First-principles data

ScPd6Ge [Amm2] / r2SCAN / resistivity times mean free path along worst axis 17.5 ×10⁻¹⁶ Ω m²
orthorhombic BaLa2Te4 [Cmcm] / HSE06 / calculated band gap 1.30 eV
monoclinic BaHI2 [C2/m] / r2SCAN+rVV10 / nearest neighbours (H–H) 0.75 Å / nearest neighbours (Ba–H) 3.10 Å / nearest neighbours (H–I) 3.21 Å
orthorhombic S5SnSr2 [P21212] / r2SCAN / mean Bader charge (Sr) 1.55 e / mean Bader charge (Sn) 1.64 e / mean Bader charge (S) -0.95 e
TlCuZrTe2Se [Cmcm] / r2SCAN+rVV10 / electrons per atom (filled shells, Tl 6s) 1.9 / band centre from the valence band top (filled shells, Tl 6s) -5.37 eV / electrons per atom (filled shells, Tl 6p) 1.1 / electrons per atom (filled shells, Cu 3d) 9.7 / band centre from the valence band top (filled shells, Cu 3d) -2.76 eV / electrons per atom (filled shells, Zr 4d) 2.9
orthorhombic MgTe (magnesium telluride) [Cmcm] / r2SCAN+rVV10 shifted to the HSE06 gap / refractive index at long wavelengths 2.20 / electronic permittivity 4.86 / refractive index at 589 nm 2.33 / birefringence at long wavelengths 0.064 / birefringence at 589 nm 0.075 / Abbe number 13
tetragonal GePd4Sb3Sr2 [P-4m2], 121Sb nuclear gamma resonance (NGR) spectrum / r2SCAN / mean isomer shift against InSb 1.02 mm/s
orthorhombic Au2Pd5Y [Pbam] / r2SCAN / absorption of a small sphere in water (400 to 700 nm) 17 μm²/μm³ / absorption of a small sphere in water (700 to 1350 nm) 4.5 μm²/μm³
ZrTcSb [I4/mmm] / r2SCAN / electrons per atom (filled shells, Zr 4d) 3.1 / band centre from the Fermi level (filled shells, Zr 4d) -2.79 eV / electrons per atom (filled shells, Tc 4d) 6.3 / band centre from the Fermi level (filled shells, Tc 4d) -2.60 eV / electrons per atom (filled shells, Sb 5s) 1.5 / band centre from the Fermi level (filled shells, Sb 5s) -10.69 eV
NbPd6Ag5 [Cmmm] / r2SCAN / nearest neighbours (Nb–Pd) 2.72 Å / nearest neighbours (Pd–Ag) 2.75 Å
tetragonal NbRuTaV [P4mm] / r2SCAN / states at the Fermi level per eV per atom of its element (Ta 5d) 0.25 / states at the Fermi level per eV per atom of its element (Nb 4d) 0.32 / states at the Fermi level per eV per atom of its element (V 3d) 0.78 / states at the Fermi level per eV per atom of its element (Ru 4d) 0.33
orthorhombic Fe5Pt [Cmmm] / r2SCAN / mean Bader charge (Fe) 0.22 e / mean Bader charge (Pt) -1.11 e